Calculated properties

## hexagonal W2TeSe3 (space group P-6m2)
r2SCAN+rVV10 results
Te-site Vzz: -14.4 ×10²¹ V/m²
ηQ(Te): 0.00

## MnNp2N3 (space group Immm)
r2SCAN results
L* (CIELAB colour): 66
colour parameter a*: 1
b*: 1
CIELAB chroma C*: 1

## orthorhombic CaAgAs (space group Pnma)
r2SCAN results
4d-projected electron count per Ag site in the occupied bands: 9.9
VBM-referenced center of mass of the occupied Ag 4d partial DOS: -5.19 eV
4s-projected electron count per As site in the occupied bands: 1.8
VBM-referenced center of mass of the occupied As 4s partial DOS: -11.21 eV
4p-projected electron count per As site in the occupied bands: 4.7
VBM-referenced center of mass of the occupied As 4p partial DOS: -2.84 eV

## orthorhombic ZrCuAu2 (space group Pmmn)
r2SCAN results
Zr-site Vzz: 2.18 ×10²¹ V/m²
ηQ(Zr): 0.07
Zr quadrupolar coupling constant CQ (absolute value): 9.27 MHz
maximum zirconium nuclear quadrupole resonance (NQR) frequency: 2.78 MHz
Cu-site Vzz: 1.60 ×10²¹ V/m²
ηQ(Cu): 0.97

## monoclinic AgPt2Se4 (space group P2/m)
r2SCAN results
effective electron mass at 14° to the c direction: 0.30 m_e
me* perpendicular to that axis: 0.20 m_e

## monoclinic Fe6O5F7 (space group C2)
r2SCAN+U results
mean atoms-in-molecules (AIM) charge on Fe: 1.92 e
mean atoms-in-molecules (AIM) charge on O: -1.21 e
mean atoms-in-molecules (AIM) charge on F: -0.79 e

## monoclinic CsTlBeBr4 (space group P21/m)
r2SCAN shifted to the HSE06 gap + SOC results
direct absorption onset at α = 1 μm⁻¹: 4.14 eV
calculated excess of the optical onset over the energy gap: 0.08 eV
direct absorption onset at α = 10 μm⁻¹: 4.52 eV
linear absorption coefficient (direct transitions, 589 nm): 0.00 per μm
ideal solar cell efficiency for a 0.5 μm thick absorber with direct absorption only: 0.0 %

## orthorhombic CrFeP (space group Pnma)
r2SCAN results
shear elastic modulus: 145 GPa
Young's modulus E: 344 GPa
Poisson's ratio: 0.19
density ρ: 6.71 g/cc
bulk modulus: 182 GPa
universal anisotropy index (5G_V/GR + KV/KR − 6): 0.05

## monoclinic La5Ga2Ge5 (space group C2/m)
r2SCAN results
4p-projected electron count per Ga site in the occupied bands: 2.1
normalized first moment of the occupied Ga 4p projected density of states about EF: -3.11 eV
4s-projected electron count per Ge site in the occupied bands: 1.3
normalized first moment of the occupied Ge 4s projected density of states about EF: -8.13 eV
4p-projected electron count per Ge site in the occupied bands: 2.8
normalized first moment of the occupied Ge 4p projected density of states about EF: -2.09 eV

## NaCl-type GdBi
r2SCAN+rVV10 results
ε2 at 0.5 eV excluding the intraband (Drude) term: 2.6
ε2 at 0.75 eV excluding the intraband (Drude) term: 3.0
ε2 at 1 eV excluding the intraband (Drude) term: 15
ε2 at 1.25 eV excluding the intraband (Drude) term: 17
ε2 at 1.5 eV excluding the intraband (Drude) term: 15
ε2 at 2 eV excluding the intraband (Drude) term: 14

## Rb2Ag2ZrTeS3 (space group P1)
r2SCAN+rVV10 results
Zr-site Vzz: 2.84 ×10²¹ V/m²
ηQ(Zr): 0.11
Zr quadrupolar coupling constant CQ (absolute value): 12.1 MHz
maximum zirconium nuclear quadrupole resonance (NQR) frequency: 3.61 MHz
Te-site Vzz: 16.2 ×10²¹ V/m²
ηQ(Te): 0.93

## monoclinic RbMnICl6 (space group Cm)
HSE06 results
magnitude of the largest Mn magnetic moment within atomic spheres: 3.20 Bohr magnetons

## CuRhSnS4 (space group Imma)
r2SCAN results
3d-projected electron count per Cu site in the occupied bands: 9.7
VBM-referenced center of mass of the occupied Cu 3d partial DOS: -1.75 eV
4d-projected electron count per Rh site in the occupied bands: 7.8
VBM-referenced center of mass of the occupied Rh 4d partial DOS: -2.72 eV
5s-projected electron count per Sn site in the occupied bands: 1.2
VBM-referenced center of mass of the occupied Sn 5s partial DOS: -8.09 eV

## tetragonal Hf4CoRh3 (space group I4/mmm)
r2SCAN results
total magnetic moment per atom: 0.00 μ_B/atom

## hexagonal LaPdAu4 (space group P-6m2)
r2SCAN results
La-site Vzz: 12.7 ×10²¹ V/m²
ηQ(La): 0.00
La quadrupolar coupling constant CQ (absolute value): 63.4 MHz
maximum lanthanum nuclear quadrupole resonance (NQR) frequency: 13.6 MHz
Pd-site Vzz: -7.28 ×10²¹ V/m²
ηQ(Pd): 0.00

## CaSnO3 (space group Imma)
r2SCAN results
C44: 72.1 GPa
C55: 78.9 GPa
C66: 66.4 GPa

## AgAu6 (space group R-3)
r2SCAN results
ε2 at 0.5 eV excluding the intraband (Drude) term: 48
ε2 at 0.75 eV excluding the intraband (Drude) term: 11
ε2 at 1 eV excluding the intraband (Drude) term: 4.4
ε2 at 1.25 eV excluding the intraband (Drude) term: 2.2
ε2 at 1.5 eV excluding the intraband (Drude) term: 1.3
ε2 at 2 eV excluding the intraband (Drude) term: 3.1

## C13H13Cl3CuN4O2 (space group P-1)
r2SCAN+rVV10 results
nearest-neighbour bond length d(O–H): 0.97 angstrom
nearest-neighbour bond length d(N–H): 1.04 angstrom
nearest-neighbour bond length d(C–H): 1.08 angstrom
nearest-neighbour bond length d(C–N): 1.33 angstrom
C–C nearest-neighbor distance: 1.38 angstrom
nearest-neighbour bond length d(Cu–N): 2.02 angstrom

## NaLiHg2Cl6 (space group R-3)
r2SCAN+rVV10 results
mean Na Bader volume: 8.6 Å3
mean Li Bader volume: 3.6 Å3
mean Hg Bader volume: 23.5 Å3
mean Cl Bader volume: 29.0 Å3

## rhombohedral ZnTi(SO4)3 (space group R3c)
HSE06 results
calculated minimum direct band gap: 4.13 eV
calculated energy gap including spin-orbit interaction: 4.10 eV

## Li3MnTeO6 (space group C2)
r2SCAN+U shifted to the HSE06 gap results
direct absorption onset at α = 1 μm⁻¹: 3.60 eV
calculated excess of the optical onset over the energy gap: 0.02 eV
direct absorption onset at α = 10 μm⁻¹: 4.65 eV
linear absorption coefficient (direct transitions, 589 nm): 0.00 per μm
ideal solar cell efficiency for a 0.5 μm thick absorber with direct absorption only: 0.7 %

## hexagonal Ti3Ir2Zn3 (space group P-62m)
r2SCAN results
Ti 3d projected DOS at the Fermi level (states/eV per Ti atom): 0.99
Ir 5d projected DOS at the Fermi level (states/eV per Ir atom): 0.18
Zn 3d projected DOS at the Fermi level (states/eV per Zn atom): 0.011

## triclinic C15H10Cl3NO2 (space group P-1)
r2SCAN + SOC results
magnitude of the valence-band spin splitting: 0.00 meV
spin-splitting parameter α of the valence band: 0.00 eV Å
conduction-band spin splitting Δc: 0.00 meV
CB spin-splitting coefficient α: 0.00 eV Å

## orthorhombic Y2W3O12
r2SCAN results
4d-projected electron count per Y site in the occupied bands: 1.0
VBM-referenced center of mass of the occupied Y 4d partial DOS: -2.43 eV
5d-projected electron count per W site in the occupied bands: 3.1
VBM-referenced center of mass of the occupied W 5d partial DOS: -3.21 eV
2p-projected electron count per O site in the occupied bands: 4.8
VBM-referenced center of mass of the occupied O 2p partial DOS: -1.66 eV